Computed values

r2SCAN+rVV10 predicts that trigonal HgO (20-21) (P3221) (outermost layer O, subsurface a half layer of Hg and Hg) has an average surface energy of 0.65 J m⁻², an energy of filled surface states above the top of the valence band of 0.11 eV and a mean tensile surface stress averaged over in-plane directions of 0.0 N/m.
DFT-r2SCAN gives orthorhombic Mn3Fe3Ga2 (010) (Pmmm) (outermost layer MnFeGa2, subsurface Mn2Fe2 and, on the other side, outermost layer Mn2Fe2, subsurface MnFeGa2) an average surface energy of 1.89 J m⁻² and a mean tensile surface stress averaged over in-plane directions of 1.4 N/m.
DFT-r2SCAN gives rhombohedral NdAu3Al7 (0001) (R-3c) (outermost layer a half layer of Al, subsurface Nd and, on the other side, outermost layer a half layer of Al, subsurface Au3Al) an average surface energy of 1.61 J m⁻² and a mean tensile surface stress averaged over in-plane directions of 0.9 N/m.
DFT-r2SCAN gives orthorhombic La3FeO7 (001) (Cmcm) (outermost layer La2O3, subsurface 2 O and, on the other side, outermost layer 2 O, subsurface LaFe) an average surface energy of 0.93 J m⁻² and a mean tensile surface stress averaged over in-plane directions of 0.2 N/m.
r2SCAN+rVV10 gives triclinic C14H16N2O8Zn (010) (P-1) (outermost layer a half layer of H, subsurface O and, on the other side, outermost layer O, subsurface 2 H, a half layer of H, O and CH) an average surface energy of 0.27 J m⁻² and a mean tensile surface stress averaged over in-plane directions of 0.2 N/m.
DFT-r2SCAN gives hexagonal DyNiP (0001) (P63/mmc) (outermost layer Dy, subsurface Ni and, on the other side, outermost layer Ni, subsurface P) an average surface energy of 1.91 J m⁻² and a mean tensile surface stress averaged over in-plane directions of 1.8 N/m.
DFT-r2SCAN predicts that tetragonal BaSrRu2Ge2 (001) (P4mm) (outermost layer Sr, subsurface Ge and, on the other side, outermost layer Ba, subsurface Ge) has an average surface energy of 0.19 J m⁻² and a mean tensile surface stress averaged over in-plane directions of 0.5 N/m.
DFT-r2SCAN predicts that monoclinic Ir2Al9 (001) (P21/c) (outermost layer Al, subsurface 3 Al and, on the other side, outermost layer Ir, subsurface 2 Al) has an average surface energy of 1.57 J m⁻² and a mean tensile surface stress averaged over in-plane directions of 0.8 N/m.
r2SCAN+U gives tetragonal Nd4Ni3O8 (101) (I4/mmm) (outermost layer NiO, subsurface NiO and O and, on the other side, outermost layer NiO, subsurface O) an average surface energy of 1.29 J m⁻², an energy of filled surface states above the top of the valence band of 0.65 eV and a mean tensile surface stress averaged over in-plane directions of 1.4 N/m.
DFT-r2SCAN gives tetragonal Ba2MgIn7 (001) (P-4m2) (outermost layer In, subsurface MgIn and, on the other side, outermost layer Ba, subsurface In) an average surface energy of 0.77 J m⁻² and a mean tensile surface stress averaged over in-plane directions of 0.1 N/m.
DFT-r2SCAN predicts that the (110) surface of Be2SnGeP4 (I-4) (ending in P over BeGe and, on the other side, ending in P over BeSn) has an average surface energy of 1.04 J m⁻², an E_CBM − E_SS (lowest unoccupied surface state) of 0.56 eV and a mean tensile surface stress averaged over in-plane directions of 0.5 N/m.
DFT-r2SCAN predicts that hexagonal CaCu5 (10-11) (P6/mmm) (outermost layer Cu, subsurface Cu and Cu and, on the other side, outermost layer CaCu2, subsurface Cu) has an average surface energy of 1.42 J m⁻² and a mean tensile surface stress averaged over in-plane directions of 1.3 N/m.
DFT-r2SCAN predicts that tetragonal FePt4 (101) (I4/m) (outermost layer Fe, subsurface Pt and, on the other side, outermost layer Pt, subsurface Pt and Pt) has an average surface energy of 1.97 J m⁻² and a mean tensile surface stress averaged over in-plane directions of 1.9 N/m.
DFT-r2SCAN gives orthorhombic MgZr3PdPt2In2 (131) (Amm2) (outermost layer Pd0.5In (out of PdIn), subsurface Zr and, on the other side, outermost layer 0.5 Pd (out of PdIn), subsurface 2 Pt) an average surface energy of 1.49 J m⁻² and a mean tensile surface stress averaged over in-plane directions of 1.5 N/m.
DFT-r2SCAN gives orthorhombic Zn2NiO4 (101) (Imma) (outermost layer Zn, subsurface Zn and 4 O and, on the other side, outermost layer Zn, subsurface 4 O) an average surface energy of 1.38 J m⁻² and a mean tensile surface stress averaged over in-plane directions of -1.1 N/m.
r2SCAN+rVV10 gives monoclinic ordered GeSe0.25S0.75 (001) (Pm) (outermost layer S, subsurface Ge, Ge and Se and, on the other side, outermost layer S, subsurface Ge, Ge, S and Se) an average surface energy of 0.16 J m⁻² and a mean tensile surface stress averaged over in-plane directions of 0.2 N/m.
DFT-r2SCAN predicts that the (011) surface of Tm6Ni2Ga (Immm) (ending in Ga over Tm and, on the other side, ending in Tm over Ni and 2 Tm) has an average surface energy of 1.30 J m⁻² and a mean tensile surface stress averaged over in-plane directions of 0.9 N/m.
DFT-r2SCAN predicts that the (021) surface of Rh6GaAl5 (Cmmm) (ending in Ga over Rh and, on the other side, ending in Rh over Al, Rh, Al, Rh, Al, Rh, Al, Rh and Al) has an average surface energy of 2.25 J m⁻² and a mean tensile surface stress averaged over in-plane directions of 2.3 N/m.
DFT-r2SCAN predicts that tetragonal Mg2CdZnS4 (110) (I-42m) (outermost layer S, subsurface 2 Mg and, on the other side, outermost layer CdZnS2, subsurface S) has an average surface energy of 0.59 J m⁻², an energy of filled surface states above the top of the valence band of 0.12 eV and a mean tensile surface stress averaged over in-plane directions of 0.1 N/m.
r2SCAN+rVV10 predicts that the (01-18) surface of CdInSbTe (R3m) (ending in CdInSbTe over CdInSbTe) has an average surface energy of 0.46 J m⁻² and a mean tensile surface stress averaged over in-plane directions of 0.4 N/m.
DFT-r2SCAN predicts that the (111) surface of Ca2Rh5B4 (Fmmm) (ending in Rh over Ca and, on the other side, ending in Ca over B) has an average surface energy of 1.95 J m⁻² and a mean tensile surface stress averaged over in-plane directions of 1.3 N/m.
DFT-r2SCAN gives the (0001) surface of Sc16O15 (R-3m) (ending in half a plane of Sc over 4 O and 4 Sc and, on the other side, ending in half a plane of Sc over 4 O) an average surface energy of 1.69 J m⁻² and a mean tensile surface stress averaged over in-plane directions of 0.9 N/m.
DFT-r2SCAN predicts that tetragonal Co4Al3Si (100) (P4/mmm) (outermost layer 4 Co, subsurface Al3Si and, on the other side, outermost layer Al3Si, subsurface 4 Co) has an average surface energy of 2.67 J m⁻² and a mean tensile surface stress averaged over in-plane directions of 2.5 N/m.
DFT-r2SCAN gives the (111) surface of MgAg2Zn (Fm-3m) (ending in half a plane of Ag over Zn and, on the other side, ending in half a plane of Ag over Mg) an average surface energy of 1.11 J m⁻² and a mean tensile surface stress averaged over in-plane directions of 1.1 N/m.
DFT-r2SCAN predicts that orthorhombic La5NiGa2 (010) (Pbam) (outermost layer La, subsurface LaNi and, on the other side, outermost layer Ga, subsurface La) has an average surface energy of 0.94 J m⁻² and a mean tensile surface stress averaged over in-plane directions of 1.2 N/m.
DFT-r2SCAN gives tetragonal TmNi2B2C (101) (I4/mmm) (outermost layer Tm, subsurface Ni and, on the other side, outermost layer Ni, subsurface B) an average surface energy of 2.52 J m⁻² and a mean tensile surface stress averaged over in-plane directions of 1.0 N/m.
DFT-r2SCAN predicts that CaBe2Ge2-type HoIr2Si2 (001) (outermost layer Ho, subsurface Ir and, on the other side, outermost layer Si, subsurface 2 Ir) has an average surface energy of 1.87 J m⁻² and a mean tensile surface stress averaged over in-plane directions of 0.7 N/m.
DFT-r2SCAN predicts that orthorhombic ordered Ba0.5Sr0.5Ag (011) (Amm2) (outermost layer Ba, subsurface Ag and, on the other side, outermost layer Sr, subsurface Ag) has an average surface energy of 0.58 J m⁻² and a mean tensile surface stress averaged over in-plane directions of 0.7 N/m.
DFT-r2SCAN predicts that low-temperature Ag7PS6 argyrodite (111) (outermost layer S (out of Ag3S), subsurface 3 Ag and Ag and, on the other side, outermost layer 3 S, subsurface 6 Ag, 3 Ag, 3 Ag (out of Ag3S) and 4 S) has an average surface energy of 0.32 J m⁻² and a mean tensile surface stress averaged over in-plane directions of 0.0 N/m.
r2SCAN+rVV10 gives rhombohedral Mg3In2Se6 (11-20) (R3) (outermost layer Se (out of Mg2Se2), subsurface Mg (out of MgSe) and In2Se3 and, on the other side, outermost layer Se (out of MgSe), subsurface Mg2Se (out of Mg2Se2) and In2Se3) an average surface energy of 0.62 J m⁻², an energy of filled surface states above the top of the valence band of 0.27 eV and a mean tensile surface stress averaged over in-plane directions of 0.0 N/m.
DFT-r2SCAN gives orthorhombic Zr2Te (001) (Pnma) (outermost layer Te, subsurface 2 Zr and, on the other side, outermost layer Te, subsurface Zr) an average surface energy of 1.28 J m⁻² and a mean tensile surface stress averaged over in-plane directions of 1.3 N/m.
DFT-r2SCAN predicts that monoclinic La3Co2Ga3 (20-1) (C2/m) (outermost layer La, subsurface LaGa and, on the other side, outermost layer LaGa, subsurface Co) has an average surface energy of 0.98 J m⁻² and a mean tensile surface stress averaged over in-plane directions of 0.6 N/m.